Formula	Case	Theory	Remark	Energy difference from the wurtzite film, E − E_film(wurtzite) [meV per formula unit]
planar-constrained hexagonal h-GaN with 16.7% of the cations replaced by Zn and 16.7% by Ti	epitaxially strained to the (0001) plane of the wurtzite phase at -2% biaxial strain, single Ga32Zn8Ti8N48 SQS	r2SCAN meta-GGA	not checked against measurements	507.8